{"compound": "bare siloxane-terminated α-quartz SiO2(0001)", "system": "reaction GaMe3 → GaMe2* + Me* (dissociative adsorption), periodic cell with a 1.44 nm² cross section", "method": "HSE06-D3(BJ)//r2SCAN+rVV10 with a ωB97M-V cluster correction", "remark": "r2SCAN+rVV10 missed its lab check on barriers; may be largely strain", "activation energy from the adsorbed state [eV]": 3.01, "saddle-point energy relative to the reactant asymptote [eV]": 2.44, "maximum cumulative rise in energy from any state to a later one on the reaction profile, net of any dips [eV]": 3.01}